Calculated properties

Crystal, Case, Functional, Remark, Result
monolayer-H-terminated diamond(111) (one H per top C), "Cl atom (in Cl3Hf; bonded to Hf; one of 3 alike) of the adsorbed product of the step C-H* + HfCl4 → C-HfCl3* + HCl, coverage 1.14 per nm²", PBEsol ΔSCF on r²SCAN+rVV10 geometries, not checked against measurements; the product may have lower forms, Cl 2p3/2 core-level shift (CLS) from the line of Cl bound to Hf in gas-phase HfCl4 -2.29 eV
reaction Rh(EtCp)(cod)* → Rh(cyclo[CH2CH2CHCHCH2CHCHCH])(EtCp)* + H* on Rh(211) precovered with 7.9 O per nm², "1.78 nm² cell, cod: 1,5-cyclooctadiene", RPBE//rev-vdW-DF2, "the layer rearranges into a higher form than its reference, and a lower one may exist", saddle-point energy with respect to the gaseous reactant 2.83 eV